CrNbN2 (P4/mmm, no. 123), AFM, alternating (110) planes by GGA-PBEsol (remark: doubtful) → density of states N(E) averaged over approximately EF ± 0.4 eV 0.478 states/eV per atom
W7Ta (C2/m, no. 12) by r2SCAN meta-GGA → density of states N(E) averaged over approximately EF ± 0.2 eV 0.351 states/eV per atom
CaNbO2S (P4/mmm, no. 123), fixed SrNbO2S cell by GGA-PBE → elastic constant C33 188.7 GPa, elastic constant C44 24.46 GPa, ν_VRH 0.297
NbTaAl6 (C2/m, no. 12) by GGA-PBE → density of states N(E) averaged over approximately EF ± 0.2 eV 0.140 states/eV per atom